Simulation summary

crystal & space group & case & theory & remark & result \\
\hline
ZrSi2 & Cmcm & Ga on Zr's site & r²SCAN & - & q$_{Bader}$(Ga) 0.24 e; μ(Ga) 0 Bohr magnetons; Ω$_{rel}$ 3.0 Å3; shortest gallium-silicon distance 2.61 angstrom \\
SiH$_{3}$SiH$_{2}$SiH$_{2}$(ads) → SiH$_{3}$SiH$_{2}$(ads) + SiH$_{2}$(ads) on HfSi(210) (Si termination, cell axes b < c < a) & - & - & harmonic transition-state theory on rev-vdW-DF2 & this method missed its lab check on barriers; an adsorbate has partly split; the saddle has no imaginary mode on a rigid slab & log10 of the rate constant of the forward reaction in s⁻¹ at 200 °C 11.0; log10 of the rate constant of the forward reaction in s⁻¹ at 300 °C 11.4; log10 of the rate constant of the forward reaction in s⁻¹ at 400 °C 11.6; log10 of the reverse rate coefficient in s⁻¹ per surface site at 300 °C, for unit coverages of the reacting species 8.8 \\
amorphous 1:1:4 indium-gallium-zinc oxide & - & O atom (of a hydroxyl; neighbours Ga at 1.87 Å (which has 4 O), Ga at 1.94 Å (5 O); H at 0.990 Å; 0.99 Å from the defect) at interstitial H (charge +1; as a hydroxyl; nearest metals Zn at 2.3 Å, Ga at 2.4 Å, Zn at 2.5 Å, Ga at 2.6 Å and Zn at 3.1 Å) & LAK ΔSCF on r2SCAN geometries & a learned potential made the glass; includes a lasting rearrangement of the glass; without the cell's charged background, about 0.2 eV higher per unit of positive charge & O 1s chemical shift in binding energy, referenced to the average of all O sites in the defect-free film 1.78 eV \\
Si$_{3}$H$_{8}$* → SiH$_{3}$SiHSiH$_{3}$* + H* on CoSi(100) (Co/Si-terminated) with 1.3 nm⁻² of preadsorbed N,N'-diisopropylacetamidinate & - & 1.56 nm² cell, iPr-amd: N,N'-diisopropylacetamidinate & r2SCAN+rVV10//rev-vdW-DF2 & not checked against measurements; an adsorbate has partly split; an adsorbed state may be short-lived; it may split as it lands; the slab's lower magnetic state isn't used & ΔE$_{r}$ (each adsorbed species calculated separately) 0.18 eV \\
SiH$_{3}$SiHSiH$_{3}$* → SiH$_{3}$SiH* + SiH$_{3}$* on the Ni/Si-terminated NiSi(010) surface (b < a < c) & - & - & optB88-vdW//rev-vdW-DF2 & not checked against measurements; the surface itself rearranges; an adsorbate has partly split; a pose with a barely broken bond is lower & ΔE$_{r}$ (each adsorbed species calculated separately) -0.47 eV \\
bare Pd(111) & - & ordered monolayer of the amine C6H7N (R-NH2 → RNH2*, R = phenyl), 3.81 molecules per nm², 2 per cell & rev-vdW-DF2 & this kind of calculation missed its lab check; r2SCAN+rVV10's magnetism here may be an artefact; such tilts were far too large & average angle between the molecular tails and the surface normal 48 ° \\
α-Al2O3 & R-3c & Rh on Al's site, charge -2, spin 1, about C3 symmetry & PBEsol on HSE06 geometries & - & total spin-up minus spin-down population of the Al atoms 0.01 electrons; total spin-up minus spin-down population of the O atoms 0.46 electrons; total spin-up minus spin-down population of the Rh atoms 1.53 electrons \\
amorphous In-Ga-Zn oxide (In:Ga:Zn = 1:4:1) & - & O atom (neighbours Zn at 1.95 Å (which has 5 O), Ga at 1.98 Å (5 O), Ga at 1.99 Å (5 O), Ga at 2.02 Å (5 O)), defect-free, quenched sample 6, 1 eV broadening, energy scale calibrated to ZnO's measured peak & LAK with a full core hole on r2SCAN geometries & not checked against measurements; a learned potential made the glass & maximum cross-section σ$_{max}$ of the 1st of 2 O K-edge absorption peaks 1.31 Mb; O K-edge XANES peak height (absolute cross section, 2nd of 2 peaks) 0.87 Mb \\